Simulation summary

With HSE06-D3(BJ)//r2SCAN+rVV10 with a ωB97M-V cluster correction, we obtain for the etch step (*O)3SiH + HF(g) + HF(g) → (*O)2SiHF + *OH + HF(g) (HF breaking the Si-O back bond, with a second HF as the proton's relay) on α-cristobalite SiO2(101) with 4.9 Si-H per nm² (1.63 nm² cell) (remark: not checked against measurements) a ΔE_ads of the co-adsorbed reactant pair (negative if favorable) of -0.63 eV, an E_rxn (non-interacting products minus non-interacting reactants) of 0.09 eV and an energy change on forming the adsorbed products from the separated reactants of -0.24 eV.
With rev-vdW-DF2//r2SCAN+rVV10, we obtain for the etch step (*Si)3SiF + H2O(g) + H2O(g) → (*Si)3Si(OH) + HF(g) + H2O(g) (H2O replacing F, with a second H2O as the proton's relay) on mono-F-terminated Si(111), one F per top-layer Si (1.15 nm² cell) (remark: not checked against measurements) a pre-reaction coadsorption energy of both molecules, negative when bound of -0.74 eV, an energy of the separated products relative to the separated reactants of 0.25 eV, an energy of the adsorbed product state with respect to the separated reactants of -0.54 eV and an E_des,total (both gaseous products) of 0.80 eV.